Computed values

| Formula | Space group | Functional | Reflectance (450 nm) [%] | Reflectance (550 nm) [%] | Reflectance (633 nm) [%] | Reflectance (650 nm) [%] |
|---|---|---|---|---|---|---|
| InSn5 | P-1 | DFT (r2SCAN) | 88 | 86 | 83 | 82 |
| Ni2GaAl4 | R-3m | DFT (r2SCAN) | 43 | 45 | 61 | 65 |
| Y5BSe4 | I4/m | DFT (r2SCAN) | 24 | 21 | 29 | 30 |
| NbPd6Te | P4/mmm | DFT (r2SCAN) | 56 | 60 | 58 | 58 |